With anisotropic Eliashberg theory in PBEsol, we obtain for AgReZr2 [P4/mmm] a Tc obtained by solving the anisotropic Eliashberg equations of 3.6 K.

Calculations on SrPd3Zn2 [P6/mmm] with phonons alone in PBEsol, at 300 K yield an electron mean free path at 300 K of 20.7 nm.

Calculations on BeWO4 (beryllium tungstate) [I41/amd] with r²SCAN with independent particles and HSE06's gap, at 589 nm yield a n(589 nm) of 2.50.

Calculations on NaPSr [P-62m] with r²SCAN+rVV10 yield a lowest zone-centre optical mode frequency of 93 cm⁻¹, a maximum phonon frequency ω_max at Γ (with NAC) of 290 cm⁻¹ and a mean polar phonon frequency of 168 cm⁻¹.

With r²SCAN+D4, we obtain for scheelite-type silver(I) periodate a net magnetic moment μ of 0.00 μB per atom.

Measurements on PbSO4 (Pnma) find a size of the birefringence of 0.017 (anglesite, single crystal, at 589 nm) and a refractive index of 1.88 (anglesite, at 589 nm, birefringent). Calculations on anglesite (PbSO4) [Pnma] with HSE06, of the electrons alone, at long wavelengths yield a linear birefringence of 0.022 and an optical index n of 1.806.

With r²SCAN+rVV10, we obtain for ordered Ta0.5Nb0.5NBr [Pmm2] a volume of 19.2 Å³ per atom.

Calculations on Ga3Mg14Sr2 [R-3m] with PBEsol yield a net magnetic moment μ of 0.00 μB per atom.